| Formula | System | Theory | Remark | Thermodynamically stable charge state q at E<sub>F</sub> = E<sub>v</sub> of bixbyite In<sub>2</sub>O<sub>3</sub> [e] | Equilibrium charge state (E<sub>F</sub> at the CBM of bixbyite-type In<sub>2</sub>O<sub>3</sub>) [e] |
|---|---|---|---|---|---|
| W on In's site with added H near the interface of amorphous Al2O3 on bixbyite In2O3(001) | 6.6 Å into the bixbyite In2O3 from interface 1 | TASK | one site in one model; shallow levels aren't counted; the passivant doesn't stay bonded at the defect | 4 | 1 |